DFT results

formula	system	method	isotropic hyperfine parameter A_iso of ¹⁴N [MHz]	axial part b of the ¹⁴N hyperfine interaction (A∥ = a_iso + 2b) [MHz]	¹⁴N nuclear quadrupole coupling constant [MHz]	nuclear quadrupole coupling asymmetry η	integrated spin magnetization in the atom's Voronoi volume [electrons]	PAW-sphere s spin population of the atom [electrons]
2H-aluminum nitride	Ca_Al defect, charge +1, spin 1, about Cs symmetry, nucleus: N with 4 Al at 1.85 to 1.90 Å, 2.82 Å from the atom with the most spin, mean of 2 alike	HSE	1.61	1.63	0.16	0.55	0.057	0.002